Computed values

Compound	Symmetry	System	Functional	Remark	Result
4H-SiC	-	Ge atom occupying a Si lattice site paired with a vanadium atom occupying a Si lattice site, 4H, charge state 0, S = 1/2, hexagonal and quasi-cubic Si sites, approximately Cs symmetry	PBEsol on HSE06 geometries	-	combined contribution of all carbon atoms to the net spin magnetisation 0.00 electrons; combined contribution of all germanium atoms to the net spin magnetisation 0.00 electrons; combined contribution of all silicon atoms to the net spin magnetisation 0.10 electrons; combined contribution of all vanadium atoms to the net spin magnetisation 0.90 electrons
HfZrO4	Pc	C on O's site next to Y on Zr's site, polar orthorhombic phase, Hf and Zr in alternate (001) planes, charge 0, spin 1/2, on the O site with 2 Hf and 1 Zr at a mean 2.11 Å, about C1 symmetry	HSE06 hybrid DFT	this charge is never the stable one	combined contribution of all carbon atoms to the net spin magnetisation 0.64 electrons; combined contribution of all hafnium atoms to the net spin magnetisation 0.06 electrons; combined contribution of all oxygen atoms to the net spin magnetisation 0.23 electrons; combined contribution of all yttrium atoms to the net spin magnetisation 0.05 electrons; combined contribution of all zirconium atoms to the net spin magnetisation 0.02 electrons